First-principles data

We ran GGA-PBEsol on Hf0.5Zr0.5O2 (polar orthorhombic Pca2₁) doped with La on 6.25% of the cation sublattice and charge-balanced by vacancies on 1.56% of O sites (one Hf15Zr15La2O63 quasi-random supercell as a single-domain (111) film, equibiaxial strain of -2%, Voigt axes set with 1 on the long axis and 3 on the polarization vector counted from the fluorite structure) (remark: not checked against measurements) and found that its effective piezoelectric coefficient d33,f of a clamped film along the film normal is -6.28 pm/V.